Calculated properties

LDA on r2SCAN+rVV10 geometries gives an (100)-oriented 180° domain boundary in polar orthorhombic ZrO2, space group Pca2_1 (with the tetragonal pattern reversed and the polar layers shifted by half a cell) (remark: not checked against measurements) a DW energy of 686.7 mJ/m² and an Em of the whole wall for one step, with O retained in its cation tetrahedron of 170.3 mJ/m².
LDA on r2SCAN+rVV10 geometries gives wurtzite InN, 180° domain wall, (31-40) wall plane (an IDB* with a kink every 3½ cells, whose step moves those kinks) (remark: not checked against measurements; one structure has almost no gap) a DW energy of 251.5 mJ/m² and a domain-wall motion barrier per unit wall area of 104.5 mJ/m².
DFT (r2SCAN) gives the (110) 180° DW in the tetragonal phase of BaTiO3 (at -1.5% biaxial strain across the polar axis) (remark: not checked against measurements) a DW energy of 26.9 mJ/m², a domain-wall motion barrier per unit wall area of 86.1 mJ/m² and a polarization change from one side of the DW to the other of 97.2 μC cm⁻².
DFT (PBEsol) predicts that the 180° domain wall on (11-20) in wurtzite ZnO (the armchair inversion boundary, at -2% biaxial strain across the polar axis) (remark: not checked against measurements) has a DW energy of 211.7 mJ/m², a domain-wall motion barrier per unit wall area of 170.3 mJ/m² and a polarization change from one side of the DW to the other of 188.1 μC cm⁻².
DFT (PBEsol) gives wurtzite AlN, 180° domain wall, (10-10) wall plane (the zigzag inversion boundary IDB*, at +4% biaxial strain across the polar axis) (remark: not checked against measurements) a DW energy of 201 mJ/m², a domain-wall motion barrier per unit wall area of 300.8 mJ/m² and a polarization change from one side of the DW to the other of 227.6 μC cm⁻².
r2SCAN+rVV10 predicts that an (110)-oriented 180° domain boundary in polar orthorhombic HfO2, space group Pca2_1 (with the tetragonal pattern kept and the polar layers in register) (remark: not checked against measurements) has a DW energy of 395.7 mJ/m², an Em of the whole wall for one step, with O retained in its cation tetrahedron of 79.6 mJ/m², a field that eliminates the Peierls barrier for rigid wall motion at 0 K, with oxygen retained in its cation tetrahedron of 4.9 MV/cm, a ΔP across the wall (O staying in its cation tetrahedron) of 108.0 μC cm⁻² and a domain-wall expansion (wall-normal) of 1 pm.
PBEsol on r2SCAN+rVV10 geometries gives wurtzite Al0.917Yb0.083N, 180° domain wall, (10-10) wall plane (the zigzag inversion boundary IDB*, one random arrangement of 216 sites) (remark: not checked against measurements) a DW energy of 196 mJ/m² and an average Peierls-type barrier for one-step motion of a flat domain wall of 480 mJ/m².
HSE06 on r2SCAN+rVV10 geometries predicts that wurtzite Al0.250In0.750N, 180° domain wall, (10-10) wall plane (the zigzag inversion boundary IDB*, one random arrangement of 216 sites) (remark: not checked against measurements) has a DW energy of 228 mJ/m² and an average Peierls-type barrier for one-step motion of a flat domain wall of 465 mJ/m².
DFT (r2SCAN) predicts that an (110)-oriented 180° domain boundary in polar orthorhombic Hf0.75Zr0.25O2, space group Pca2_1 (a twin that exchanges a and b, by the operation (b,a,-c), cations ordered with one Zr in each 12-atom cell) (remark: not checked against measurements) has a DW energy of 518.1 mJ/m², an Em of the whole wall for one step, with O retained in its cation tetrahedron of 105.1 mJ/m² and a ΔP across the wall (O staying in its cation tetrahedron) of 104.1 μC cm⁻².
r2SCAN+rVV10 gives wurtzite GaN, 180° domain wall, (21-30) wall plane (an IDB* with a kink every 2½ cells, whose step moves those kinks, at +3% biaxial strain across the polar axis) (remark: not checked against measurements) a DW energy of 323.2 mJ/m², a domain-wall motion barrier per unit wall area of 168.2 mJ/m², a threshold field for barrier-free displacement of the whole domain wall at 0 K of 22 MV/cm and a polarization change from one side of the DW to the other of 246.8 μC cm⁻².
LDA on r2SCAN+rVV10 geometries gives wurtzite Al0.750Y0.250N, 180° domain wall, (21-30) wall plane (an IDB* with a kink every 2½ cells, whose step moves those kinks, one random arrangement of 216 sites) (remark: not checked against measurements; a lower form on the path isn't counted) a DW energy of 218 mJ/m².
PBEsol on r2SCAN+rVV10 geometries predicts that wurtzite Al0.917Mg0.056Ta0.028N, 180° domain wall, (10-10) wall plane (the zigzag inversion boundary IDB*, one random arrangement of 216 sites) (remark: not checked against measurements) has a DW energy of 232 mJ/m² and an average Peierls-type barrier for one-step motion of a flat domain wall of 485 mJ/m².
r2SCAN+rVV10 predicts that an (010)-oriented 180° domain boundary in polar orthorhombic Hf0.5Zr0.5O2, space group Pca2_1 (with the tetragonal pattern reversed and the polar layers shifted by half a cell, cations ordered in planes that alternate along c, at +2% biaxial strain across the polar axis) (remark: not checked against measurements) has a DW energy of 286.8 mJ/m², an Em of the whole wall for one step, with O retained in its cation tetrahedron of 342.9 mJ/m², a ΔP across the wall (O staying in its cation tetrahedron) of 92.3 μC cm⁻² and a domain-wall expansion (wall-normal) of 4 pm.
DFT (r2SCAN) gives wurtzite BeO, 180° domain wall, (10-10) wall plane (the zigzag inversion boundary IDB*) (remark: not checked against measurements) a DW energy of 215.5 mJ/m², a domain-wall motion barrier per unit wall area of 505.4 mJ/m² and a polarization change from one side of the DW to the other of 247.8 μC cm⁻².
r2SCAN on r2SCAN+rVV10 geometries predicts that wurtzite Al0.917Ga0.083N, 180° domain wall, (21-30) wall plane (an IDB* with a kink every 2½ cells, whose step moves those kinks, one random arrangement of 216 sites) (remark: not checked against measurements) has a DW energy of 296 mJ/m².
r2SCAN on r2SCAN+rVV10 geometries gives wurtzite Al0.833Sc0.083Y0.083N, 180° domain wall, (10-10) wall plane (the zigzag inversion boundary IDB*, one random arrangement of 216 sites) (remark: not checked against measurements) a DW energy of 187 mJ/m² and an average Peierls-type barrier for one-step motion of a flat domain wall of 491 mJ/m².
DFT (PBEsol) gives wurtzite ZnS, 180° domain wall, (10-10) wall plane (the zigzag inversion boundary IDB*, at +2% biaxial strain across the polar axis) (remark: not checked against measurements) a DW energy of 130.9 mJ/m², a domain-wall motion barrier per unit wall area of 220.9 mJ/m² and a polarization change from one side of the DW to the other of 122.8 μC cm⁻².
r2SCAN on r2SCAN+rVV10 geometries gives the 180° domain wall on (10-10) in wurtzite Ga0.917B0.083N (the zigzag inversion boundary IDB*, one random arrangement of 216 sites) (remark: not checked against measurements) a DW energy of 320 mJ/m² and an average Peierls-type barrier for one-step motion of a flat domain wall of 542 mJ/m².
LDA on r2SCAN+rVV10 geometries predicts that the 180° domain wall on (110) in tetragonal PbTiO3 (held at its room-temperature lattice) (remark: not checked against measurements) has a DW energy of 173.5 mJ/m².
DFT (r2SCAN) gives wurtzite ZnSe, 180° domain wall, (10-10) wall plane (the zigzag inversion boundary IDB*, at -3% biaxial strain across the polar axis) (remark: not checked against measurements) a DW energy of 169.3 mJ/m², a domain-wall motion barrier per unit wall area of 282.2 mJ/m² and a polarization change from one side of the DW to the other of 124.2 μC cm⁻².
LDA on r2SCAN+rVV10 geometries gives wurtzite Ga0.917Y0.083N, 180° domain wall, (10-10) wall plane (the zigzag inversion boundary IDB*, one random arrangement of 216 sites) (remark: not checked against measurements) a DW energy of 264 mJ/m² and an average Peierls-type barrier for one-step motion of a flat domain wall of 526 mJ/m².
r2SCAN+rVV10 predicts that wurtzite GaP, 180° domain wall, (21-30) wall plane (an IDB* with a kink every 2½ cells, whose step moves those kinks, at +3% biaxial strain across the polar axis) (remark: not checked against measurements) has a DW energy of 243.2 mJ/m², a domain-wall motion barrier per unit wall area of 171.9 mJ/m² and a polarization change from one side of the DW to the other of 179.7 μC cm⁻².
DFT (PBEsol) predicts that wurtzite BN, 180° domain wall, (10-10) wall plane (the zigzag inversion boundary IDB*, at +4% biaxial strain across the polar axis) (remark: not checked against measurements) has a DW energy of 680.6 mJ/m² and a polarization change from one side of the DW to the other of 401.8 μC cm⁻².
LDA on r2SCAN+rVV10 geometries gives wurtzite Ga0.935Sc0.065N, 180° domain wall, (10-10) wall plane (the zigzag inversion boundary IDB*, one random arrangement of 216 sites) (remark: not checked against measurements) a DW energy of 312 mJ/m² and an average Peierls-type barrier for one-step motion of a flat domain wall of 535 mJ/m².
PBEsol on r2SCAN+rVV10 geometries predicts that wurtzite Al0.926Mg0.037Hf0.037N, 180° domain wall, (10-10) wall plane (the zigzag inversion boundary IDB*, one random arrangement of 216 sites) (remark: not checked against measurements) has a DW energy of 226 mJ/m² and an average Peierls-type barrier for one-step motion of a flat domain wall of 442 mJ/m².
PBEsol on r2SCAN+rVV10 geometries predicts that the 180° domain wall on (010) in polar orthorhombic (Pca21) Zr0.750Ti0.250O2 (with the tetragonal pattern reversed and the polar layers in register, which is locally Pbca, one random arrangement of 168 sites) (remark: not checked against measurements) has a DW energy of 23 mJ/m² and a mean barrier for the wall to move one step, held flat (with oxygen crossing the cation plane) of 197 mJ/m².
DFT (PBEsol) predicts that wurtzite CuBr, 180° domain wall, (10-10) wall plane (the zigzag inversion boundary IDB*) (remark: not checked against measurements; a lower form on the path isn't counted) has a DW energy of -56.3 mJ/m² and a domain-wall motion barrier per unit wall area of 90.8 mJ/m².
PBEsol on r2SCAN+rVV10 geometries gives wurtzite Al0.917Yb0.083N, 180° domain wall, (11-20) wall plane (the armchair inversion boundary, one random arrangement of 240 sites) (remark: not checked against measurements) a DW energy of 250 mJ/m² and an average Peierls-type barrier for one-step motion of a flat domain wall of 252 mJ/m².
r2SCAN on r2SCAN+rVV10 geometries gives wurtzite Ga0.833In0.167N, 180° domain wall, (10-10) wall plane (the zigzag inversion boundary IDB*, one random arrangement of 216 sites) (remark: not checked against measurements) a DW energy of 293 mJ/m² and an average Peierls-type barrier for one-step motion of a flat domain wall of 549 mJ/m².
DFT (r2SCAN) gives wurtzite LiI, 180° domain wall, (11-20) wall plane (the armchair inversion boundary, at -3% biaxial strain across the polar axis) (remark: not checked against measurements) a DW energy of 36.6 mJ/m², a domain-wall motion barrier per unit wall area of 39.8 mJ/m² and a polarization change from one side of the DW to the other of 48.6 μC cm⁻².
r2SCAN+rVV10 predicts that an (010)-oriented 180° domain boundary in polar orthorhombic Hf0.500Zr0.500O2, space group Pca2_1 (with the tetragonal pattern reversed and the polar layers in register, which is locally Pbca, one random arrangement of 168 sites) (remark: not checked against measurements) has a DW energy of -31 mJ/m² and a mean barrier for the wall to move one step, held flat (with oxygen staying in its cation tetrahedron) of 590 mJ/m².
r2SCAN on r2SCAN+rVV10 geometries gives wurtzite Al0.833Sc0.083Ga0.083N, 180° domain wall, (10-10) wall plane (the zigzag inversion boundary IDB*, one random arrangement of 216 sites) (remark: not checked against measurements) a DW energy of 228 mJ/m² and an average Peierls-type barrier for one-step motion of a flat domain wall of 523 mJ/m².